## clean W(110), surface W atom (bonded to H and 10 W, and to 2 C of the adsorbate; 0.1 Å above the adsorbate-free surface's top heavy atom) beside intact adsorbed acetylacetone (enol), surface coverage 0.88 nm⁻²
r2SCAN+rVV10 results
bond length W-H: 2.03 Å
shortest bond length W-W: 2.72 Å
longest bond length W-W: 3.19 Å
shortest bond length W-C (to the adsorbate): 2.38 Å
longest bond length W-C (to the adsorbate): 2.54 Å